Computed values

At the r2SCAN level, WCu (space group P2/m) shows a mean atomic volume of 14 Å3/atom. At the r2SCAN level, the Ca-Ti-Cu compound Ca3Ti3Cu4 (space group Cmmm, no. 65) shows a mean atomic volume of 21 Å3/atom. According to r2SCAN, the Lu-Fe compound LuFe (space group Cmcm, no. 63) has a mean atomic volume of 20 Å3/atom. At the PBEsol level, Mg3Nb4CrC8 (magnesium niobium chromium carbide) (space group R-3m, no. 166) shows a mean atomic volume of 11 Å3/atom.